Simulation summary

A Ga atom (bonded to 3 C, and to O of the surface) of intact adsorbed GaEt3 on amorphous Al2O3 with 7.2 OH groups/nm² (θ = 0.90 nm⁻²) was studied in r²SCAN ΔSCF on r²SCAN+rVV10 geometries (remark: not checked against measurements; one small patch, and a learned potential made the glass; the surface is metastable, as it has a lower form), where its core-level Ga 2p3/2 binding-energy shift (relative to Ga bonded to 3 C in gaseous GaEt3) equals -1.77 eV, its initial-state part of the Ga 2p3/2 shift (relative to Ga bonded to 3 C in gaseous GaEt3) equals -0.95 eV and its final-state (screening) part of the Ga 2p3/2 shift (relative to Ga bonded to 3 C in gaseous GaEt3) equals -0.82 eV.

A Ga atom (bonded to Cl, and to 3 Cu of the surface) of intact adsorbed GaCl on bare Cu(111) (coverage 1.14 per nm²) was studied in PBEsol ΔSCF on r²SCAN+rVV10 geometries (remark: not checked against measurements), where its Ga 2p3/2 BE shift (after adding the work function of the surface without adsorbates, reference: Ga attached to Cl in GaCl vapor) equals -3.54 eV.

A Ga atom (in C2H6Ga; bonded to 2 C, and to 2 O of the surface) of the adsorbed product of the step O-H* + GaMe3 → O-GaMe2* + CH4 on α-cristobalite SiO2(101) with 4.9 Q³ silanols/nm² (θ = 0.61 nm⁻²) was studied in r²SCAN ΔSCF on r²SCAN+rVV10 geometries (remark: not checked against measurements; the product may have lower forms), where its Ga 2p3/2 BE shift vs. Ga with 3 C neighbors in gaseous Me3Ga equals -0.20 eV, its initial-state part of the Ga 2p3/2 shift (relative to Ga bonded to 3 C in gaseous GaMe3) equals 0.31 eV and its final-state (screening) part of the Ga 2p3/2 shift (relative to Ga bonded to 3 C in gaseous GaMe3) equals -0.51 eV.

A surface Ga atom (bonded to 5 O; 4.4 Å below the adsorbate-free surface's top heavy atom) beside reacted SiMe3Cl (split into C3H9Si (on O) and Cl (on In)) on amorphous InGaZnO4 with 6.9 OH groups/nm² (θ = 0.86 nm⁻²) was studied in r²SCAN ΔSCF on r²SCAN+rVV10 geometries (remark: its lab check passed, but had no case like this; one small patch, and a learned potential made the glass; the surface is metastable, as it has a lower form; other products may be lower), where its Ga 2p3/2 binding energy shift relative to the substrate peak equals 0.31 eV, its initial-state contribution to the substrate-referenced gallium 2p3/2 binding-energy shift equals 0.17 eV and its Ga 2p3/2 XPS shift due to final-state effects, measured from the substrate's own peak equals 0.14 eV.

Within PBEsol ΔSCF on r²SCAN+rVV10 geometries, a surface Ga atom (bonded to 3 As; 0.8 Å below the surface's top heavy atom; one of 3 alike) of bare In0.5Ga0.5As(110) (remark: its lab check passed, but had no case like this; the alloy is an ordered stand-in) is found to have a Ga 2p3/2 binding energy shift relative to the substrate peak of 0.19 eV.

Within HSE06 ΔSCF on r²SCAN+rVV10 geometries, a Ga atom (in C2H7GaN; bonded to N and C, and to 2 N of the surface) of the adsorbed product of the step N-GaEt2* + NH3 → N-GaEt(NH2)* + C2H6 (earlier: GaEt3 binds at N-H and loses Et as C2H6) on Si3N4(0001) (β phase, NH2: 6.0 nm⁻², NH: 6.0 nm⁻²) (θ = 0.67 nm⁻²) (remark: not checked against measurements; the product may have lower forms) is found to have a core-level Ga 2p3/2 binding-energy shift (relative to Ga bonded to 3 C in gaseous GaEt3) of -2.07 eV.

Within HSE06 ΔSCF on r²SCAN+rVV10 geometries, a Ga atom (bonded to 3 C, and to O of the surface) of intact adsorbed GaEt3 on Si(100)-(2×1):H,OH with one of each on every dimer and all OH along the same edge of the row (θ = 0.85 nm⁻²) (remark: not checked against measurements) is found to have a core-level Ga 2p3/2 binding-energy shift (relative to Ga bonded to 3 C in gaseous GaEt3) of -2.12 eV.

A Ga atom (in C2H5Ga; bonded to C, and to 2 Ru and 2 Al of the surface) of reacted GaEt3 (split into C2H5Ga (on Al and Ru) and 2 × C2H5 (on Ru)) on bare RuAl(110) (coverage 1.00 per nm²) was studied in RPBE ΔSCF on r²SCAN+rVV10 geometries (remark: not checked against measurements; other products may be lower), where its core-level Ga 2p3/2 binding-energy shift (relative to Ga bonded to 3 C in gaseous GaEt3, after adding the adsorbate-free surface's work function) equals -2.03 eV.

Within HSE06 ΔSCF on r²SCAN+rVV10 geometries, a surface Ga atom (bonded to 3 O, and to S of the adsorbate; level with the adsorbate-free surface's top heavy atom; one of 2 alike) beside reacted EtSH (split into C2H5S (on Ga) and H (on O)) on pristine (010) facet of β-phase Ga2O3 (θ = 0.73 nm⁻²) (remark: its lab check passed, but had no case like this; the surface is metastable, as it has a lower form; other products may be lower) is found to have a Ga 2p3/2 binding energy shift relative to the substrate peak of -0.19 eV.

A Ga atom (bonded to 2 C and Cl) of gaseous chlorodimethylgallium (GaMe2Cl) (isolated molecular species) was studied in HSE06 ΔSCF on r²SCAN+rVV10 geometries (remark: its lab check passed, but lacked some of these elements), where its Ga 2p3/2 BE shift vs. Ga with 3 C neighbors in gaseous Me3Ga equals 1.09 eV.

A surface Ga atom (bonded to 3 N, and to Br of the adsorbate; 0.1 Å above the adsorbate-free surface's top heavy atom) beside reacted HBr (split into Br (on Ga) and H (on N)) on pristine GaN(10-10) (θ = 1.01 nm⁻²) was studied in HSE06 ΔSCF on r²SCAN+rVV10 geometries (remark: its lab check passed, but had no case like this; other products may be lower), where its Ga 2p3/2 binding energy shift relative to the substrate peak equals 0.63 eV.

A Ga atom (bonded to 3 N) of gaseous tris(dimethylamido)gallium (Ga(NMe2)3) (isolated molecular species) was studied in PBEsol ΔSCF on r²SCAN+rVV10 geometries (remark: its lab check passed, but lacked some of these elements), where its Ga 2p3/2 BE shift vs. Ga with 3 C neighbors in gaseous Me3Ga equals -0.59 eV.

Within r²SCAN ΔSCF on r²SCAN+rVV10 geometries, a Ga atom (bonded to 3 C, and to N of the surface) of intact adsorbed GaEt3 on pristine TiN(100) (θ = 0.86 nm⁻²) (remark: not checked against measurements; the hole is probably overscreened in this small cell) is found to have a core-level Ga 2p3/2 binding-energy shift (relative to Ga bonded to 3 C in gaseous GaEt3, after adding the adsorbate-free surface's work function) of -2.72 eV and a final-state (screening) part of the Ga 2p3/2 shift (relative to Ga bonded to 3 C in gaseous GaEt3, after adding the adsorbate-free surface's work function) of -2.14 eV.

Within PBEsol ΔSCF on r²SCAN+rVV10 geometries, a Ga atom (in C4H10Ga; bonded to 2 C, and to 2 Si and 2 Ti of the surface) of reacted GaEt3 (split into C4H10Ga (on Si and Ti) and C2H5 (on Si and Ti)) on bare C54-TiSi2(001) (coverage 0.64 per nm²) (remark: not checked against measurements; the thin slab distorts; the surface is metastable, as it has a lower form; other products may be lower) is found to have a core-level Ga 2p3/2 binding-energy shift (relative to Ga bonded to 3 C in gaseous GaEt3, after adding the adsorbate-free surface's work function) of -2.29 eV.

A Ga atom (in C4H10Ga; bonded to 2 C, and to 3 Co of the surface) of reacted GaEt3 (split into C4H10Ga (on Co) and C2H5 (on Co)) on adsorbate-free Co(0001) (θ = 1.19 nm⁻²) was studied in r²SCAN ΔSCF on r²SCAN+rVV10 geometries (remark: not checked against measurements; other products may be lower), where its core-level Ga 2p3/2 binding-energy shift (relative to Ga bonded to 3 C in gaseous GaEt3, after adding the adsorbate-free surface's work function) equals -1.73 eV, its initial-state part of the Ga 2p3/2 shift (relative to Ga bonded to 3 C in gaseous GaEt3, after adding the adsorbate-free surface's work function) equals 1.22 eV and its final-state (screening) part of the Ga 2p3/2 shift (relative to Ga bonded to 3 C in gaseous GaEt3, after adding the adsorbate-free surface's work function) equals -2.95 eV.

A Ga atom (in C2H6Ga; bonded to 2 C, and to 2 O of the surface) of reacted GaMe3 (split into C2H6Ga (on O) and CH3 (on Zn)) on hydroxylated (0001) slab of wurtzite ZnO (bridging OH: 5.6 nm⁻²) (θ = 0.92 nm⁻²) was studied in r²SCAN ΔSCF on r²SCAN+rVV10 geometries (remark: not checked against measurements; the slab has an unscreened polarization field; other products may be lower), where its Ga 2p3/2 BE shift vs. Ga with 3 C neighbors in gaseous Me3Ga equals -2.78 eV, its initial-state part of the Ga 2p3/2 shift (relative to Ga bonded to 3 C in gaseous GaMe3) equals -1.76 eV and its final-state (screening) part of the Ga 2p3/2 shift (relative to Ga bonded to 3 C in gaseous GaMe3) equals -1.02 eV.

A Ga atom (in C2H6Ga; bonded to 2 C, and to Ge of the surface) of reacted GaMe3 (split into C2H6Ga (on Ge) and CH3 (on Ge)) on Ge(100)-p(2×2) (clean, buckled dimers) (θ = 0.78 nm⁻²) was studied in HSE06 ΔSCF on r²SCAN+rVV10 geometries (remark: not checked against measurements; other products may be lower), where its Ga 2p3/2 BE shift vs. Ga with 3 C neighbors in gaseous Me3Ga equals -1.36 eV.

A Ga atom (bonded to 3 F) of gaseous gallium trifluoride (GaF3) (isolated molecule) was studied in HSE06 ΔSCF on r²SCAN+rVV10 geometries (remark: its lab check passed, but lacked some of these elements), where its Ga 2p3/2 BE shift vs. Ga with 3 C neighbors in gaseous Me3Ga equals 4.12 eV.

Within r²SCAN ΔSCF on r²SCAN+rVV10 geometries, a Ga atom (bonded to O and 2 C) of gaseous isopropoxodimethylgallium (GaMe2(OiPr)) (isolated molecule) (remark: its lab check passed, but lacked some of these elements) is found to have a Ga 2p3/2 BE shift vs. Ga with 3 C neighbors in gaseous Me3Ga of 0.14 eV, an initial-state part of the Ga 2p3/2 shift (relative to Ga bonded to 3 C in gaseous GaMe3) of 0.12 eV and a final-state (screening) part of the Ga 2p3/2 shift (relative to Ga bonded to 3 C in gaseous GaMe3) of 0.02 eV.

A Ga atom (in C4H10Ga; bonded to 2 C, and to Co and Si of the surface) of reacted GaEt3 (split into C4H10Ga (on Co and Si) and C2H5 (on Si)) on clean Si-Co-Si trilayer-terminated CoSi2(111) (θ = 0.91 nm⁻²) was studied in RPBE ΔSCF on r²SCAN+rVV10 geometries (remark: not checked against measurements; other products may be lower), where its core-level Ga 2p3/2 binding-energy shift (relative to Ga bonded to 3 C in gaseous GaEt3, after adding the adsorbate-free surface's work function) equals -1.69 eV.

Within RPBE ΔSCF on r²SCAN+rVV10 geometries, a Ga atom (bonded to 3 C, and to 2 Ni of the surface) of intact adsorbed GaMe3 on clean NiSi(010) surface (indexed in Pnma with b as the shortest axis) (θ = 0.89 nm⁻²) (remark: not checked against measurements; the thin slab distorts; the surface is metastable, as it has a lower form; at best metastable, as a reacted form is lower) is found to have a core-level Ga 2p3/2 binding-energy shift (relative to Ga bonded to 3 C in gaseous GaMe3, after adding the adsorbate-free surface's work function) of -2.32 eV.

Within r²SCAN ΔSCF on r²SCAN+rVV10 geometries, a Ga atom (bonded to 3 C, and to O of the surface) of intact adsorbed GaEt3 on Mo(110), with half a layer of O in threefold hollows (2×1) (coverage 0.89 per nm²) (remark: not checked against measurements; at best metastable, as a reacted form is lower) is found to have a core-level Ga 2p3/2 binding-energy shift (relative to Ga bonded to 3 C in gaseous GaEt3, after adding the adsorbate-free surface's work function) of -1.84 eV, an initial-state part of the Ga 2p3/2 shift (relative to Ga bonded to 3 C in gaseous GaEt3, after adding the adsorbate-free surface's work function) of 0.01 eV and a final-state (screening) part of the Ga 2p3/2 shift (relative to Ga bonded to 3 C in gaseous GaEt3, after adding the adsorbate-free surface's work function) of -1.85 eV.

Within r²SCAN ΔSCF on r²SCAN+rVV10 geometries, a Ga atom (in C2H5Ga; bonded to C, and to O and 2 Ir of the surface) of reacted GaEt3 (split into C2H5Ga (on Ir and O), C2H5 (on O) and C2H5 (on Ir)) on Ir(111), with a quarter layer of O in fcc hollows (2×2) (coverage 0.98 per nm²) (remark: not checked against measurements; other products may be lower) is found to have a core-level Ga 2p3/2 binding-energy shift (relative to Ga bonded to 3 C in gaseous GaEt3, after adding the adsorbate-free surface's work function) of -0.97 eV, an initial-state part of the Ga 2p3/2 shift (relative to Ga bonded to 3 C in gaseous GaEt3, after adding the adsorbate-free surface's work function) of 1.68 eV and a final-state (screening) part of the Ga 2p3/2 shift (relative to Ga bonded to 3 C in gaseous GaEt3, after adding the adsorbate-free surface's work function) of -2.65 eV.